Ag2NiMnO4 (P2/m) | r2SCAN+U | energy above hull 0.0 meV/atom | density 6.93 g/cm³